Crystal	Space group	Functional	ΔH$_{f}$ [eV/atom]
Ta5Fe3Ir2Sb5	Imm2	DFT (PBE)	-0.2
rhombohedral Co$_{2}$La	R$\bar{3}$m	DFT (PBE)	0.0